We ran GGA-PBEsol on MnPt₁₁Ge₂₄ in P2/m and found that its enthalpy of formation is -0.34 eV atom⁻¹.
We ran r2SCAN+U on a (0001)-oriented surface of geikielite (magnesium metatitanate) in R3̄ and found that its surface formation energy is 1.21 J/m2.
We ran r²SCAN on ScHf2N3 in P63/mmc and found that its magnetization M is 0.00 μ_B/atom.
We ran r2SCAN+rVV10 on Cu₆MnWSe₈ in F4̄3m and found that its average surface energy γ_avg of the Wulff particle is 0.53 J/m2, its area fraction of the dominant facet family in the Wulff shape is 50 %, its flatness of the equilibrium crystal shape is 1, its Wulff shape elongation is 1, its equilibrium morphology sphericity is 0.943 and its E_f of a 5 nm nanoparticle is -0.265 eV atom⁻¹.
When a (101̄1)-oriented surface of Ba₃SrNb₂O₉ in P3̄m1 is calculated with r²SCAN (remark: perhaps lowered by a distortion), the surface formation energy is 0.80 J/m2.
We ran r2SCAN+rVV10 on Mg₂CdS₃ in Cc and found that its shear elastic modulus is 19 GPa and its elastic modulus is 52 GPa.
When NiCd₄Zn₃Sn₈Sb₁₆ in I4̄ is calculated with r2SCAN+rVV10, the crystallographic density D_x is 5.79 g/cc, the formation energy with respect to competing phases is 38 meV atom⁻¹, the cohesive energy is 2.78 eV atom⁻¹ and the electronic DOS g(E_F) is 0.16 per eV per atom.
We ran r2SCAN+rVV10 on a (100)-oriented surface of SmInS₃ in Pnma and found that its surface formation energy is 0.49 J/m2.
When scandium chromite (ScCrO₃) in R3c is calculated with r²SCAN, the crystallographic density D_x is 4.58 g/cc, the formation energy with respect to competing phases is 39 meV atom⁻¹ and the cohesive energy is 6.32 eV atom⁻¹.
When W15IrC16 in Fmm2 is calculated with r²SCAN, the enthalpy of formation is -0.11 eV atom⁻¹.
When Ba₁₇SrCa₉O₂₇ in P3m1 is calculated with PBE0, the enthalpy of formation is -2.66 eV atom⁻¹.
We ran HSE on dicalcium ferrite (Ca₂Fe₂O₅) in Ima2 and found that its calculated bandgap energy is 3.27 eV.
When an interstitial Zn atom in Ni₅B₂ in C2/c is calculated with r²SCAN (remark: with one B atom pushed out of its site), the single-Zn insertion potential is -1.06 V and the partial atomic volume of a single added Zn atom is 15.5 Å3.
When a (201̄)-oriented surface of Sc₅Cu₂ in C2/c is calculated with r²SCAN, the surface formation energy is 1.45 J/m2.
We ran HSE06 with spin-orbit coupling where it matters, at 300 K on AgCuHgSiSe₄ in I4̄ and found that its HSE06 density-of-states hole mass m_dh is 0.83 m₀.
When Pb₃CrO₆ in Cmc2₁ is calculated with r²SCAN, the bulk modulus B is 46 GPa.
We ran DD-RSH-CAM with spin-orbit coupling on GeSi₇ in I2₁3 and found that its calculated bandgap energy is 1.02 eV.
When Cu2HgSiTe3Se in Cm is calculated with r2SCANh, the calculated smallest direct band-gap energy E_g,dir is 0.78 eV, the calculated electronic band gap E_g with SOC included is 0.57 eV, the crystallographic density D_x is 6.40 g/cc and the formation energy with respect to competing phases is 16 meV atom⁻¹.
We ran r2SCAN+rVV10 on MgCd₂Se₃ in Imm2 and found that its V/N is 27.5 Å3/atom.
When half-Heusler ScNiBi in F-43m is calculated with r2SCAN+rVV10, the enthalpy of formation is -0.71 eV atom⁻¹.
We ran r2SCAN+rVV10 on AgScSe2 in P3m1 and found that its V/N is 23.5 Å3/atom.
We ran r²SCAN on Ho₂Pt₉Ge₃ in C2/c (remark: 4f moments left out) and found that its magnetization M is 0.00 μ_B/atom.
When a (101̄0)-oriented surface of Ta₅Si₃N in P6₃/mcm is calculated with GGA-PBEsol, the electron work function is 4.80 eV.
We ran r2SCAN+rVV10 on TaW₈ in I4/mmm and found that its shear elastic modulus is 153 GPa and its elastic modulus is 394 GPa.